Simulation summary

| Compound | Space group | Method | Remark | Formation enthalpy [eV per atom] |
|---|---|---|---|---|
| PtZn2Ga | P63/mmc | LDA | doubtful: it includes the strain energy of another functional's geometry | -0.40 |
| LiLuBaTe3 | P21/m | LDA | doubtful: it includes the strain energy of another functional's geometry | -1.42 |